Compound & Symmetry & Method & Result \\
\hline
monoclinic Ge$_{2}$TeS$_{3}$ & C2 & DFT (PBEsol) & average distance from S to its 2 nearest neighbors 2.250 angstrom; average distance from Te to its 2 nearest neighbors 2.567 angstrom \\
monoclinic SnGe$_{2}$SiS$_{8}$ & P2 & hybrid DFT (HSE06) & average distance from S to its 2 nearest neighbors 2.248 angstrom \\
orthorhombic Sr$_{2}$Cu$_{3}$S$_{2}$O$_{3}$ & Imm2 & DFT (r2SCAN) & average distance from S to its 2 nearest neighbors 2.200 angstrom \\
orthorhombic Ga$_{5}$N$_{3}$Se$_{2}$S & Pmm2 & DFT (r2SCAN) & average distance from S to its 2 nearest neighbors 2.242 angstrom \\
monoclinic KAlS$_{2}$ & C2/c & hybrid DFT (HSE06) & average distance from S to its 2 nearest neighbors 2.254 angstrom \\